DFT results

PbGeTeO6 in #188, constrained to the BaGeTeO6 lattice / PBEsol / calculated band gap: 2.31 eV